Within r²SCAN+D3(BJ)-ATM, pirquitasite (AZTS) [I$\bar{4}$, tetragonal] (remark: without LO-TO splitting) is found to have a highest optical phonon frequency at Γ of 345 cm⁻¹.
CdSbO$_2$F [P2$_1$/m, monoclinic] (+1% (100) biaxial strain, out-of-plane dimension fixed) was studied in SevenNet-l3i5+D3(BJ) (machine-learned potential), where its strain energy equals 1.611 meV atom⁻¹ and its average in-plane stress (tensile positive) equals 1.610 GPa.
NaLi$_2$Zr$_3$Rh$_3$Sn$_3$ [Imm2, orthorhombic] (at a pressure of 9 GPa) was studied in PET-MAD-S 1.6+D3(BJ) (machine-learned potential), where its volume equals 15.9 Å^3/atom.
Within PET-OMat-S (machine-learned potential), Tl$_2$SnTe [I$\bar{4}$2d, tetragonal] (remark: without LO-TO splitting) is found to have a highest optical phonon frequency at Γ of 145 cm⁻¹.